InGaAlN3 (P3m1), under biaxial strain of -1.5% in the (11-20) plane by DFT-PBE → strain normal to the (11-20) plane 0.846 %
RhAgCd2 (Fm-3m) by DFT (LDA) → density of states within about 0.2 eV of the Fermi level 0.441 states/eV per atom, mean Fermi velocity 7.339 10⁵ m/s
BaAlSiH (P3m1), under biaxial strain of -2.4% in the (0001) plane by DFT-HSE06 → computed band gap 1.28 eV
ZrTaNb2N4 (P-6m2), uniaxial strain ε = -1.5% along [0001] by PET-MAD-S 1.6 (machine-learned potential) → volume 10.9 Å³/atom
SnSiO4 (C2), under biaxial strain of +1% in the (010) plane by DFT (LDA) → longest distance from Sn to its first shell of neighbours 1.932 Å, strain normal to the (010) plane -0.655 %
CoPt2Ni (Cmmm) by DFT-PBE → volume 13.5 Å³/atom
CSi3 (P-3m1) by DFT-PBEsol → volume 14.5 Å³/atom
Pb3In2O6 (I4/mmm) by DFT-HSE06 → computed band gap 2.21 eV
AgCuCl2 (P4/mmm) by SevenNet-l3i5 (machine-learned potential) → volume 19.8 Å³/atom
SiSn (Cm), uniaxial strain ε = -0.75% along [010] by DFT-r2SCAN → density of states within about 0.2 eV of the Fermi level 0.032 states/eV per atom, energy relative to the unstrained cell 0.517 meV/atom, uniaxial stress, positive in tension -0.809 GPa
PtIr2Al6 (Pmmm), +0.5% biaxial strain in the (001) plane by DFT-PBEsol → volume 17.2 Å³/atom
MnCoNi2 (Pmmm), (001) biaxial strain, ε∥ = -2.4%, ε⊥ = 0 by PW91 (remark: not the ground state) → net moment 1.25 μB/atom
In3Se2S (Cm) by PBE+D3(BJ) → energy of formation -0.51 eV/atom
Fe7Ni (C2/m) by EAM (force field) → bulk modulus 189 GPa
RbYMo2O6 (P4/mmm) by PET-OMat-S (machine-learned potential) (remark: without LO-TO splitting) → top optical phonon 730 cm-1
B2NP (P-6m2) by GFN1-xTB (tight binding) (remark: doubtful: it relaxed to a cell whose proportions differ from the given one's by over 8%) → bulk modulus 107 GPa